{"compound": "amorphous In-Ga-Zn oxide (In:Ga:Zn = 3:2:1)", "system": "O atom (bonded to 2 In and 2 Zn; to 2 In, 1 Ga and 2 Zn without the defect; 3.25 Å from the defect) at interstitial H (charge +1; as a hydroxyl; nearest metals In at 2.5 Å, Zn at 2.5 Å, Zn at 2.8 Å, In at 2.9 Å and In at 3.0 Å)", "method": "LAK on r2SCAN geometries", "remark": "such values missed their lab check; a learned potential made the glass", "¹⁷O QCC (C_Q) [MHz]": -1.18}
{"compound": "ZrO2(-111) (monoclinic, hydroxylated, bridging OH at 4.5 nm⁻²)", "system": "surface O atom (bonded to 3 Zr, and to Si of the adsorbate; 1.0 Å below the adsorbate-free surface's top heavy atom) beside intact adsorbed SiH2Cl2, surface coverage 0.75 nm⁻²", "method": "r2SCAN+rVV10", "remark": "at best metastable, as a reacted form is lower; a bond of the surface opens", "minimum O–Zr bond length [Å]": 2.23, "maximum O–Zr bond length [Å]": 2.31, "r(O_surf–Si_ads) [Å]": 1.80}
{"compound": "gaseous RhH(CH3O)(EtCp)(CO)", "method": "ωB97X-D3(BJ)", "electric dipole magnitude [D]": 3.08}
{"compound": "monoclinic HfO2", "space_group": "P2_1/c", "system": "pair made of a Si atom occupying a Hf lattice site and a Ti atom occupying a Hf lattice site, charge +1, spin 1/2, about C1 symmetry, nucleus: Ti with 6 O at 1.81 to 2.28 Å, part of the defect, 3.16 Å from the atom with the most spin", "method": "PBEsol on HSE06 geometries", "remark": "not checked against measurements; a lower, rearranged state exists", "⁴⁷Ti quadrupolar coupling constant [MHz]": 31.1}
{"compound": "amorphous InGaZnO_x (In/Ga/Zn molar ratio 1/3/2)", "system": "O atom (bonded to 2 Ga and 1 Zn; 3.73 Å from the defect) at an O vacancy with one H 3.9 Å away (charge -1; as H on metal; the missing O was bonded to 1 Ga and 3 Zn; the metals nearest to the vacant site are Ga at 1.6 Å, Zn at 1.6 Å, Ga at 2.0 Å, Ga at 3.2 Å and Ga at 3.3 Å)", "method": "r2SCAN", "remark": "such values missed their lab check; a learned potential made the glass; it may ionize in a larger cell; metals trap two of the electrons, and in HSE06 such forms are almost never as stable as charge +1", "¹⁷O QCC (C_Q) [MHz]": 5.14, "asymmetry η_Q of the quadrupole coupling tensor": 0.33}
{"compound": "reaction RhCp(CO)2* → Rh(CO)2* + (Cp)* on Rh(211) precovered with 7.3 CO per nm²", "system": "cell cross-section 1.78 nm^2", "method": "harmonic transition-state theory on r2SCAN+rVV10//rev-vdW-DF2", "remark": "the same calculation in rev-vdW-DF2 missed its lab check on clean surfaces' barriers; the barrier may be too high, as the path starts above the reactants' lowest state; the slab's lower magnetic state isn't used; may be too fast, as any rise to the separated fragments isn't counted", "log10 k_fwd (s⁻¹) at 200 °C": 4.1, "log10 k_fwd (s⁻¹) at 300 °C": 5.6, "log10 k_fwd (s⁻¹) at 400 °C": 6.5, "log10 γ (reaction probability per gas-phase collision with the surface, no blocking by the layer, 300 °C)": 0.0}
{"compound": "V_O–H complex near the a-Al2O3/bixbyite In2O3(001) interface", "system": "0.0 Å from interface 2 on the amorphous Al2O3 side", "method": "HISS", "remark": "one site in one model; a nearby site is lower; a lower state of another sort isn't counted; the passivant doesn't stay bonded at the defect; its depth differs with its charge; not checked against measurements", "detachment energy of hydrogen as a free atom, with the charge state staying at +1 [eV]": 3.66}
{"compound": "bixbyite Sc2O3", "system": "vacant O site, total magnetic moment 0 μB for q = 0 and 1 μB for q = -1", "method": "HSE06 + one-dimensional multiphonon theory", "remark": "such values missed their lab check badly, and real capture can be far faster", "direct multiphonon electron capture cross-section at 300 K, charge state 0 [cm²]": 2.8e-15, "direct multiphonon electron capture cross-section at 150 K, charge state 0 [cm²]": 2.7e-15, "direct multiphonon electron capture cross-section at 450 K, charge state 0 [cm²]": 3.3e-15, "nonradiative electron capture coefficient at 300 K, direct multiphonon emission, for a center initially in charge state 0 [cm³/s]": 3.2e-08, "activation energy of the electron capture cross-section near 300 K, charge state 0 [eV]": 0.01}
{"compound": "gas-phase dissociative electron attachment e⁻ + Te(NH2)(OtBu) → Te(NH2) + OtBu⁻", "method": "CCSD(T)//ωB97X-D3(BJ)", "remark": "not checked against measurements", "thermochemical reaction threshold ΔE(0 K) [eV]": 0.62}
{"compound": "HfZrO4", "space_group": "Pc", "system": "pair made of a La atom occupying a Hf lattice site and a Sc atom occupying a Hf lattice site, polar orthorhombic phase, Hf and Zr in alternate (001) planes, charge -1, spin 1/2, about C1 symmetry, nucleus: Zr with 7 O at 2.03 to 2.30 Å, 3.96 Å from the atom with the most spin", "method": "r2SCAN on HSE06 geometries", "remark": "this charge is never the stable one; the isotropic part lacks core polarization; in a test radical the isotropic part was over 25% off the all-electron value", "⁹¹Zr anisotropic hyperfine coupling constant b (A∥ = a + 2b) [MHz]": -5.73}
{"compound": "hydroxylated wurtzite ZnO(0001) (5.6 bridging OH/nm²)", "system": "O atom (bonded to O and 2 Zn of the surface) of adsorbed atomic O, surface coverage 0.92 nm⁻²", "method": "HSE06 ΔSCF on r2SCAN+rVV10 geometries", "remark": "not checked against measurements; the slab has an unscreened polarization field; a bond of the surface opens; less sure, as electrons probably drifted into a level that the hole pulls down", "O 1s XPS peak shift in binding energy, referenced to O with 2 bonded H neighbours in H2O vapour [eV]": -5.07}
{"compound": "CuAu-ordered GaAlAs2", "system": "Sr atom occupying an Al lattice site, ordered phase of the alloy", "method": "r2SCAN", "nearest-neighbour Sr–As distance, charge state 0 [Å]": 2.84, "off-center distance of the Sr dopant, charge state 0 [Å]": 0.53, "nearest-neighbour Sr–As distance, charge state -1 [Å]": 2.87, "off-center distance of the Sr dopant, charge state -1 [Å]": 0.61}
{"compound": "h-BN", "space_group": "P63/mmc", "system": "B on N's site next to Si on B's site, at the measured lattice, charge -1, atom: Si with 2 N at 1.69 Å and 1 B at 1.75 Å, part of the defect", "method": "r2SCAN", "net Bader charge on Si in the ground state [e]": 2.35}
{"compound": "Mo (bcc) sigma-5 (310)[001] symmetric tilt boundary containing Pd", "system": "Mo substitutional site, 2.1 Å off the boundary plane, 1 solute/0.78 nm²", "method": "r2SCAN", "remark": "this method missed its lab check", "dopant or impurity segregation energy, bulk Mo substitutional site as zero (negative if trapped) [eV]": -0.61}
{"compound": "Zn-doped polar orthorhombic Hf0.5Zr0.5O2 (Pca2₁) with Zn on 3.12% of cation sites and charge-compensating vacancies on 1.56% of O sites", "system": "(111) film with ε_xx = ε_yy = +2% in the film plane, one quasirandom Zr16Hf15ZnO63 supercell, monodomain, index 1 for the long axis, index 3 for the polarization direction relative to fluorite", "method": "r2SCAN", "remark": "not checked against measurements", "out-of-plane d33,f of a substrate-clamped film [pm/V]": -0.44}
{"compound": "argutite (GeO2)", "system": "interstitial Br diffusion, path: the lowest for long-range travel along one line, charge +1", "method": "PBEsol", "remark": "not checked against measurements", "barrier height for migration [eV]": 0.68, "migration volume (positive if pressure raises the barrier) [Å^3]": -0.5, "strain derivative of the migration barrier for biaxial strain in the (001) plane (tensile positive) [meV/%]": -29, "min. dE_m/dε over orientations (uniaxial stress ∥ [100], tensile ε > 0) [meV/%]": -18, "maximum strain derivative of the migration barrier over orientations, uniaxial stress along [100] (tensile strain positive) [meV/%]": 3}
{"compound": "β-Si3N4", "system": "pair made of a Hf atom occupying a Si lattice site and antisite Si on the N sublattice, charge 0, spin 1/2, on the N site with 3 Si at a mean 1.74 Å, about C1 symmetry, nucleus: N with 4 Si at 1.80 to 2.03 Å, 2.03 Å from the atom with the most spin", "method": "r2SCAN on HSE06 geometries", "remark": "in a test radical the isotropic part was over 25% off the all-electron value", "¹⁴N isotropic hyperfine coupling constant [MHz]": 4.25, "¹⁴N anisotropic hyperfine constant b (A∥ = a + 2b) [MHz]": 2.71}
{"compound": "amorphous InGaZnO_x (In/Ga/Zn molar ratio 2/1/2)", "system": "O atom (bonded to 1 In, 1 Ga and 2 Zn; 2.95 Å from the defect) at an O vacancy holding one H (charge +1; as H on metal; the missing O was bonded to 2 Ga and 1 Zn; nearest metals Ga at 1.7 Å, Zn at 2.1 Å, Ga at 2.8 Å, Zn at 2.9 Å and In at 3.4 Å)", "method": "HSE06 on r2SCAN geometries", "remark": "such values missed their lab check; a learned potential made the glass; includes a lasting rearrangement of the glass; the sign means little, as η is near 1", "¹⁷O QCC (C_Q) [MHz]": 2.53}
{"compound": "Ru(0001) with 0.25 ML of O in hcp hollows, (2×2)", "system": "band of the antisymmetric C-H stretch of CH3 bonded to N (mixed with the C-H stretch of CH3 bonded to N; the 3rd highest in wavenumber of 3 such; 2 modes per cell) at the reacting site after the step Hf(NMe2)4 → Hf(NMe2)3* + NMe2*, supercell cross-section 1.0 nm²", "method": "rev-vdW-DF2", "remark": "the product may have lower forms", "mean bond length ⟨r⟩ of the stretching bonds [Å]": 1.112}
{"compound": "Si-O bond breaking by HF(aq) in SiO2 modeled as a Si(OH)F2-OSiH3 cluster", "system": "1 additional explicit water molecule(s), etchant 1 mol/L, associative pathway", "method": "DLPNO-CCSD(T)/CBS//B3LYP-D4 plus ωB97M-V/SMD solvation", "remark": "this method missed its lab check; the change with temperature is unreliable", "log₁₀(k_TST/s⁻¹) per bond (80 °C, [etchant] = 1 M)": 2.8}
{"compound": "ordered inverse spinel Zn2SnO4", "space_group": "P4_122", "system": "F interstitial", "method": "HSE06", "remark": "the guest may have taken a host atom's site", "nearest-neighbour F–Sn distance, charge state +2 [Å]": 2.12, "nearest-neighbour F–Zn distance, charge state +1 [Å]": 2.13}
{"compound": "substitutional Ru on the Si site at the Si-terminated CoSi2(111)/Ta-terminated WC-type TaN(0001) coincidence interface", "system": "interfacial solute density of one atom per 0.86 nm², 7:12 surface cells in coincidence at 10.9°, TaN side strained by -2.2% and -2.2%", "method": "PBEsol", "remark": "the same calculation in r2SCAN missed its lab check; an idealized interface, with no sites tried inside the TaN; may depend strongly on the coverage; the conductor would break within itself first", "Rice-Wang change in cleavage work per impurity atom (negative when embrittling), impurity left on the CoSi2 side of the cleaved interface [eV]": 0.27}
{"compound": "SiH3CH3(ads) → SiH2CH3(ads) + H(ads) on Si-terminated NbSi2(10-12), CH3-precovered at 7.8 nm⁻²", "system": "cell cross-section 1.53 nm^2", "method": "optB88-vdW//rev-vdW-DF2", "remark": "not checked against measurements; the surface itself rearranges; the layer rearranges into a higher form than its reference, and a lower one may exist; an adsorbed state may be short-lived; may include a further rebuilding of the surface", "reaction energy for separately adsorbed reactants and products [eV]": 0.09}
{"compound": "InGaZnO4", "space_group": "P2/m", "system": "pair made of a W atom occupying an In lattice site and a vacant Ga site, Ga and Zn ordered in rows, charge -1, spin 1/2, on the In site with 6 O at a mean 2.19 Å, about C1 symmetry, nucleus: O with 1 W at 1.98 Å, 1 Zn at 2.08 Å and 2 In at 2.22 to 2.23 Å, 1.98 Å from the atom with the most spin", "method": "DD-PBE0 on HSE06 geometries", "remark": "sensitive to the k-mesh", "isotropic hyperfine interaction with the oxygen-17 nucleus [MHz]": -1.77, "uniaxial hyperfine constant b of the oxygen-17 nucleus (A∥ = a + 2b) [MHz]": -6.73, "nuclear quadrupole coupling constant of ¹⁷O [MHz]": 1.43, "atomic spin population (Voronoi partitioning) [electrons]": 0.050}